First-principles data

rigid-ion Morse (force field) run on TiSiO4 in Cmmm finished: B_0 = 268 GPa